Task: estimate the TASK result for Cs2TlAlCl6 (Fm-3m) (+1.5% biaxial strain parallel to (111), zero out-of-plane strain) (remark: doubtful).
Answer: conduction-band effective mass 0.50 mₑ

Q: What does DFT (r2SCAN) give for As4GeS8 (F-43m) (at 4.5 GPa)?
A: The conduction-band effective mass is 0.29 mₑ.

Task: estimate the PET-OMat-S (machine-learned potential) result for Na2ZnSiTe4 (I-4).
Answer: formation energy -0.51 eV per atom

Task: estimate the DFT-LDA result for C2H6N10O2 (P-1) (remark: doubtful).
Answer: hole conductivity effective mass (directional harmonic mean) 5.670 mₑ